B diffusion along the coincidence interface of Ir(111) with N-terminated TiN(111), matched at 16:13 surface cells, rotated by 13.9°, TiN strained by 0.8% and 0.8% / RPBE (remark: the same calculation in r2SCAN missed its lab check; an idealized interface) / relative energy of substitutional B, referenced to the most stable B state there: 0.00 eV / E(B_i) − E(most stable B state there): 0.38 eV
B diffusion along the (11-24)[1-100] symmetric tilt grain boundary in hcp Ru / RPBE (remark: the same calculation in r2SCAN missed its lab check) / relative energy of substitutional B, referenced to the most stable B state there: 1.40 eV / E(B_i) − E(most stable B state there): 0.00 eV
interfacial diffusion of B at the Rh(111)/Ti(0001) coincidence interface, matched at 16:13 surface cells, rotated by 13.9°, Ti strained by 1.6% and 1.6% / DFT-PBEsol (remark: the same calculation in r2SCAN missed its lab check; an idealized interface; metastable, as the host can rebuild around the defect) / relative energy of substitutional B, referenced to the most stable B state there: 1.33 eV
B diffusion along the coincidence interface of Mo(110) with Ti-terminated TiN(111), matched at 14:13 surface cells, rotated by 0.8°, TiN strained by 0.2% and -2.7% / RPBE (remark: the same calculation in r2SCAN missed its lab check; an idealized interface) / relative energy of substitutional B, referenced to the most stable B state there: 1.38 eV / E(B_i) − E(most stable B state there): 0.00 eV